{"formula": "Rh thermal ALD on Rh(111) with Rh(C₂H₄)₂(acac) as precursor and O₂ as co-reactant", "case": "doses: 10 Pa for 2 s then 100 Pa for 10 s, with 5 s purges, acac: acetylacetonate", "xc": "a mean-field microkinetic model on rev-vdW-DF2 (worse than guessing on published processes)", "remark": "this model missed its lab check; depends on steps whose barriers are unknown; the model has no sink for the precursor's carbon, so any that stays limits growth; no sign that the precursor is stable; rests on which adsorbates are assumed to crowd each other; the precursor may go on decomposing, so the real window may end far lower; the film may be impure", "upper bound of the ALD temperature window, 50–400 °C scan [°C]": 400}
{"formula": "hydrogen-passivated germanium (111) surface", "case": "reaction SnH4(g) + H* → SnH3* + H2(g) (exchange with a surface group; the two bonds swap partners) at a surface Ge atom, 1.25 nm² surface cell", "xc": "HSE06-D3(BJ)//r2SCAN+rVV10 with a ωB97M-V cluster correction", "remark": "not checked against measurements", "forward reaction barrier from the adsorbed state [eV]": 2.18, "apparent barrier referenced to separated reactants [eV]": 1.93, "overall activation energy, largest rise from any state to a later one, with desorption included [eV]": 2.18}
{"formula": "cubic diamond (C)", "xc": "r2SCAN + Boltzmann transport (3- and 4-phonon and isotope scattering)", "remark": "only informally compared with measurements", "κL at 200 K [W m-1 K-1]": 5080, "κL at 300 K [W m-1 K-1]": 2340, "κL at 400 K [W m-1 K-1]": 1590, "κL at 600 K [W m-1 K-1]": 983, "observed": "thermal conductivity = 2000 W/(m K) (diamond, type I)"}
{"formula": "B1 TaC", "case": "Ti_Ta defect", "xc": "r2SCAN meta-GGA", "remark": "not checked against measurements", "isotropic elastic dipole (positive for lattice expansion) [eV]": -3.5}